{"compound": "amorphous Si₃N₄ surface with 4.3 NH₂ nm⁻² and 4.3 NH nm⁻²", "system": "H2 adsorbed on a full inhibitor layer of CF3COOH (bound by CF3COOH + NH2* → C2O2F3* + NH3; 3.4 per nm²), lateral cell area: 1.16 nm²", "method": "transition-state theory on rev-vdW-DF2//r2SCAN+rVV10", "remark": "r2SCAN+rVV10 missed its lab check on layers' densities and losses; one patch of a glass that a learned potential made; the slab has a lower form", "Arrhenius parameter Ea of molecular desorption at 250 °C [eV]": 0.03, "log10(k_des/s⁻¹) for molecular desorption at 150 °C": 12.3, "log10(k_des/s⁻¹) for molecular desorption at 250 °C": 12.4, "log10(k_des/s⁻¹) for molecular desorption at 350 °C": 12.4, "log10(k_des/s⁻¹) for molecular desorption at 450 °C": 12.4}
{"compound": "SiOCH, modeled as methylated amorphous SiO₂ with 2.8 Si-CH₃ and 1.4 OH per nm²", "system": "bis(ethylbenzene)molybdenum adsorbed, lateral cell area: 1.45 nm²", "method": "transition-state theory on HSE06-D3(BJ)//r2SCAN+rVV10", "remark": "not checked against measurements; one patch of a glass that a learned potential made; the slab may have a lower form", "Arrhenius parameter Ea of molecular desorption at 250 °C [eV]": 0.87, "log10(k_des/s⁻¹) for molecular desorption at 150 °C": 8.0, "log10(k_des/s⁻¹) for molecular desorption at 250 °C": 10.0, "log10(k_des/s⁻¹) for molecular desorption at 350 °C": 11.3, "log10(k_des/s⁻¹) for molecular desorption at 450 °C": 12.2}
{"compound": "OH-terminated amorphous Al₂O₃ (7.2 OH nm⁻²)", "system": "hexafluoroacetylacetone (enol) adsorbed, lateral cell area: 1.11 nm²", "method": "transition-state theory on r2SCAN+rVV10", "remark": "not checked against measurements; one patch of a glass that a learned potential made; the slab has a lower form", "Arrhenius parameter Ea of molecular desorption at 250 °C [eV]": 1.33, "log10 of the prefactor of molecular desorption in s⁻¹ at 250 °C": 19.0, "log10(k_des/s⁻¹) for molecular desorption at 150 °C": 3.2, "log10(k_des/s⁻¹) for molecular desorption at 250 °C": 6.3, "log10(k_des/s⁻¹) for molecular desorption at 350 °C": 8.3, "log10(k_des/s⁻¹) for molecular desorption at 450 °C": 9.7}
{"compound": "W (110), bare", "system": "methoxo(methyl)bis(methylcyclopentadienyl)hafnium adsorbed on a full inhibitor layer of pyridine (bound by pyridine → C5H4N* + ½ H2; 4.7 per nm²), less one molecule per cell,, lateral cell area: 1.48 nm²", "method": "transition-state theory on optB88-vdW//r2SCAN+rVV10", "remark": "not checked against measurements; the reference layer relaxed to a lower form; with estimated vibrations", "Arrhenius parameter Ea of molecular desorption at 250 °C [eV]": 0.96, "log10(k_des/s⁻¹) for molecular desorption at 150 °C": 7.3, "log10(k_des/s⁻¹) for molecular desorption at 250 °C": 9.5, "log10(k_des/s⁻¹) for molecular desorption at 350 °C": 11.0}
{"compound": "Ru (10-10), bare", "system": "butanethiol adsorbed, lateral cell area: 0.92 nm²", "method": "transition-state theory on rev-vdW-DF2//r2SCAN+rVV10", "remark": "this method missed its lab check on desorption; its electronic state is in doubt; r2SCAN+rVV10's magnetism here may be an artefact", "Arrhenius parameter Ea of molecular desorption at 250 °C [eV]": 2.03, "log10(k_des/s⁻¹) for molecular desorption at 150 °C": -5.8, "log10(k_des/s⁻¹) for molecular desorption at 250 °C": -1.2, "log10(k_des/s⁻¹) for molecular desorption at 350 °C": 1.9, "log10(k_des/s⁻¹) for molecular desorption at 450 °C": 4.2}
{"compound": "OH-terminated amorphous HfO₂ (6.7 OH nm⁻²)", "system": "HfCl4 adsorbed on a full inhibitor layer of bis(dimethylamino)dimethylsilane (bound by SiMe2(NMe2)2 + H* → SiC4H12N* + C2H7N; 1.7 per nm²), lateral cell area: 1.19 nm²", "method": "transition-state theory on ωB97M-V//r2SCAN+rVV10", "remark": "not checked against measurements; one patch of a glass that a learned potential made; with estimated vibrations", "Arrhenius parameter Ea of molecular desorption at 250 °C [eV]": 2.53, "log10(k_des/s⁻¹) for molecular desorption at 150 °C": -11.6, "log10(k_des/s⁻¹) for molecular desorption at 250 °C": -5.8, "log10(k_des/s⁻¹) for molecular desorption at 350 °C": -1.9}
{"compound": "Mo (110), bare", "system": "tricarbonyl(cycloheptatriene)molybdenum adsorbed on a full inhibitor layer of aniline (bound by aniline → C6H6N* + ½ H2; 2.6 per nm²), lateral cell area: 1.54 nm²", "method": "transition-state theory on r2SCAN+rVV10", "remark": "not checked against measurements; with estimated vibrations", "Arrhenius parameter Ea of molecular desorption at 250 °C [eV]": 0.63, "log10 of the prefactor of molecular desorption in s⁻¹ at 250 °C": 17.9, "log10(k_des/s⁻¹) for molecular desorption at 150 °C": 10.4, "log10(k_des/s⁻¹) for molecular desorption at 250 °C": 11.8, "log10(k_des/s⁻¹) for molecular desorption at 350 °C": 12.8}
{"compound": "Cu (111), bare", "system": "bis(cyclopentadienyl)ruthenium adsorbed on a full inhibitor layer of acetic acid (bound by AcOH → C2H3O2* + ½ H2; 6.7 per nm²), less one molecule per cell,, lateral cell area: 1.48 nm²", "method": "transition-state theory on optB88-vdW//r2SCAN+rVV10", "remark": "not checked against measurements; with estimated vibrations", "Arrhenius parameter Ea of molecular desorption at 250 °C [eV]": 0.62, "log10(k_des/s⁻¹) for molecular desorption at 150 °C": 8.8, "log10(k_des/s⁻¹) for molecular desorption at 250 °C": 10.3, "log10(k_des/s⁻¹) for molecular desorption at 350 °C": 11.2}